Simulation summary

When a Zr$_{\mathrm{Ti}}$ center (site 3 of 3) in Ti$_{3}$Ta$_{5}$C$_{4}$ (space group P3m1, trigonal) (16.7% Zr substitution) is calculated with DFT (PBE), the density of states within about 0.4 eV of the Fermi level is 0.620 states/eV per atom.
We ran GFN1-xTB (tight binding) on Al substituting for Ti in 1T-TiS2 (space group P-3m1) (1 in 9) (remark: doubtful: it relaxed to a cell whose proportions differ from the given one's by over 8%) and found that its density of states within about 0.4 eV of the Fermi level is 0.524 states/eV per atom.
When a neutral v$_{\mathrm{Se}}$ center (site 2 of 4) in a sheet of TaMo$_{3}$Se$_{8}$ (supercell size: 36 atoms) is calculated with GFN1-xTB (tight binding), the density of states within about 0.4 eV of the Fermi level is 0.513 states/eV per atom.
We ran DFT (PBE) on Al2PBi (space group R3m) and found that its density of states within about 0.4 eV of the Fermi level is 0.091 states/eV per atom.